First-principles data

1. Ag₂AlTe₃ (Cc), neutral antisite silver on the aluminum sublattice (Ag_{Al}), supercell size: 36 atoms: HSE06 hybrid DFT density of states within about 0.4 eV of the Fermi level 0.444 states/eV per atom
2. Ti6NbMoCo4 (I4/mmm): HSE06 hybrid DFT energy of formation -0.05 eV/atom
3. HfPt₂S₃Se₃, nitrogen replacing sulfur (N_{S}) (site 2 of 3) in a sheet, 1 out of 9: HSE06 hybrid DFT (remark: doubtful) ionization energy 6.09 eV
4. Zr₅AgSn₃ (P6₃/mcm): r2SCAN meta-GGA density of states within about 0.4 eV of the Fermi level 0.672 states/eV per atom